We ran HSE06 hybrid DFT on SrGeSe2 [C2/c] and found that its calculated energy band gap is 1.8 eV.

We ran HSE06 hybrid DFT on PbS [I4/mmm] and found that its calculated energy band gap is 1.2 eV. Experimentally, PbS (Fm-3m) has a band gap of 0.4 eV (bulk).

We ran HSE06 hybrid DFT on V4SbS8 [F-43m] and found that its calculated energy band gap is 0.0 eV.

When CdMnPoO6 [P-31c] is calculated with HSE06 hybrid DFT, the calculated energy band gap is 2.5 eV.

We ran HSE06 hybrid DFT on Cs2CuBr5 [I4mm] and found that its calculated energy band gap is 0.9 eV.

We ran HSE06 hybrid DFT on Cs2ThTe3 [C2/m] and found that its calculated energy band gap is 2.7 eV.

We ran HSE06 hybrid DFT on Na3Mn3USe8 [R-3m] and found that its calculated energy band gap is 0.0 eV.

When C6H5N5 [Cc] is calculated with r²SCAN+rVV10, the calculated energy band gap is 3.4 eV.

When MnAl2Si [P63/mmc] is calculated with HSE06 hybrid DFT, the calculated energy band gap is 0.0 eV.

When RbBiCoCl6 [C2] is calculated with HSE06 hybrid DFT, the calculated energy band gap is 4.1 eV.

When Sc2TiO5 [Cmcm] is calculated with GW (G0W0@r²SCAN), the calculated energy band gap is 5.4 eV.

When SrAu2Te2 [I41/amd] is calculated with HSE06 hybrid DFT, the calculated energy band gap is 1.9 eV.

We ran HSE06 hybrid DFT on Ba2In(OH)7 [C2/c] and found that its calculated energy band gap is 5.4 eV.

We ran r²SCAN+rVV10 on Rb5N2I4 [P2/m] and found that its calculated energy band gap is 0.7 eV.

When MgGa2 [Pbam] is calculated with r2SCAN meta-GGA, the calculated energy band gap is 0.0 eV.

When CsKPaF6 [P-31c] is calculated with HSE06 hybrid DFT, the calculated energy band gap is 3.0 eV.